Calculated properties

We ran PET-OMat-S (machine-learned potential) on BaBiO2Cl [I4mm] and found that its V/N is 23.3 Å3/atom.

When InTlFr2Cl6 [#225] is calculated with HSE06, the V/N is 35.3 Å3/atom.